Computed values

With HSE, we obtain for the O6PtSrW(11-20) surface (P312) (film thickness 7.9 Å) (remark: doubtful: a missing or small moment may come from starting with too little spin, or none) a computed bandgap of 1.61 eV.

With GGA-PBEsol, we obtain for Bi2S3Sb6Te9 (Pm) a computed bandgap of 0.34 eV.

Calculations on half-Heusler HfRuSb with GGA-PBEsol yield a computed bandgap of 0.00 eV.

Calculations on Pb4SnTe5 (I4/mmm) with r²SCAN yield a computed bandgap of 0.77 eV. When Pb0.8Sn0.2Te (alloy, Fm-3m) is measured, the band gap is 0.21 eV (300 K, p-type, electrolyte contact, near-surface region, capacitance-voltage extrapolation).

Calculations on BiNbZr2 (P4/mmm) with r2SCAN+SOC yield a computed bandgap of 0.00 eV.

Calculations on a (001) film of LiYbO2 (about 7 Å thick, with Fe for the outermost Yb) with r²SCAN (remark: 4f levels left out) yield a computed bandgap of 0.31 eV.

With HSE, we obtain for LaPPd (P63/mmc) a computed bandgap of 0.00 eV.

With LDA, we obtain for the Ga5InMg6(010) surface (C2/m) (film thickness 19.3 Å) a computed bandgap of 0.00 eV.

Calculations on the (100) surface of UBC (Cmcm) (5.4 Å film) with PBEsol+SOC yield a computed bandgap of 0.00 eV.

With HSE12s, we obtain for the Ag4Au4Sn(110) surface (I4/mmm) (film thickness 6.3 Å) a computed bandgap of 0.00 eV.

Calculations on Cd4S4TeZn (I-4m2) with GGA-PBEsol yield a computed bandgap of 0.38 eV.

With HSE12, we obtain for the (110) surface of BaGaTaO5 (C2/c) (10.7 Å film) a computed bandgap of 5.69 eV.